First-principles data

We ran r²SCAN on r²SCAN+rVV10 geometries on a surface Ni atom (bonded to 4 Si, and to I of the adsorbate; 0.1 Å above the adsorbate-free surface's top heavy atom) beside reacted SiH2I2 (split into SiH2 (on Ni and Si), I (on Ni) and I (on Si)) on bare (010) surface of NiSi (space group Pnma, b < a and b < c) (at a coverage of 0.89/nm²) (remark: the thin slab distorts; the surface is metastable, as it has a lower form; other products may be lower) and found that its ground-state QTAIM charge of Ni is -0.41 e and its final-state Bader charge of Ni, including the core-hole charge is -0.05 e. We ran r²SCAN on nickel at an interstitial site in molybdenum mononitride (Pnma) and found that its net Bader charge of nickel is 0.24 e, its local magnetic moment on Ni is 0.0 μ_B, its relaxation volume ΔV_rel is 12.2 Å³ and its shortest nickel-nitrogen distance is 1.81 Å. We ran r²SCAN on r²SCAN+rVV10 geometries on a surface Ni atom (bonded to 6 Al and 4 Ni, and to Cl of the adsorbate; 0.2 Å below the adsorbate-free surface's top heavy atom; one of 3 alike) beside reacted WCl6 (split into Cl4W (on Al and Ni) and 2 × Cl (on Al and Ni)) on bare NiAl (110) substrate (at a coverage of 1.08/nm²) (remark: other products may be lower) and found that its ground-state QTAIM charge of Ni is -1.41 e, its final-state Bader charge of Ni, including the core-hole charge is -0.66 e and its range of initial-state Ni 2p3/2 core-level shifts among like atoms (max − min) is 0.34 eV. When Ni migration by the vacancy mechanism in WC (P-6m2) (on W's site, paired with a vacancy of W) is calculated with r²SCAN, the Q_Bader(Ni), lowest-energy state is 0.50 e, the Ni magnetic moment in the lowest-energy configuration is 0.0 μ_B, the defect-induced volume change upon relaxation, lowest-energy state is -3.9 Å³ and the d_min(Ni-C) in the lowest-energy configuration is 2.05 Å.